Computed values

| crystal | symmetry | system | method | remark | result |
|---|---|---|---|---|---|
| Sr2Ag | I4/mcm, #140 | (101) surface plane, 15.8 Å slab | WC | doubtful | density of states within about 0.2 eV of the Fermi energy 0.777 states/eV per atom |
| Ru2Rh3Pt4 | C2/m, #12 | (100) surface plane, 10.9 Å slab | optB88-vdW | doubtful: it includes the strain energy of another functional's geometry | surface formation energy 2.90 J m⁻² |